DFT results

Crystal, Symmetry, Case, Method, E_form of the lowest-energy stoichiometric antisite pair [eV]
Zr3In2N, P4132, elements: metals, r2SCAN meta-GGA, 2.50
half-Heusler MnPtSn, F-43m, -, r2SCAN meta-GGA, 0.80